{"formula": "α-cristobalite SiO2(101) with 4.9 NH2 per nm²", "case": "band of the N-H stretch of NH2 bonded to Hf and Si (the higher in wavenumber of 2 such; one mode per cell) at the reacting site after the step N-H* + HfCl4 → N-HfCl3* + HCl, 1.6 nm² cell", "xc": "r2SCAN+rVV10", "remark": "one of several forms of this termination; the product may have lower forms", "d_avg of the bonds involved in the stretching mode [Å]": 1.016, "axial component of the bond's Cartesian interatomic force constant [eV/Å²]": 40.5}
{"formula": "Si(100)-(2×1), with one NH2 and one H on each dimer, and every NH2 on the same side of the row", "case": "band of the Si-N stretch of NH2 bonded to Hf and Si (one mode per cell) at the reacting site after the step N-H* + HfCl4 → N-HfCl3* + HCl, 1.2 nm² cell", "xc": "rev-vdW-DF2", "remark": "the product may have lower forms", "d_avg of the bonds involved in the stretching mode [Å]": 1.849}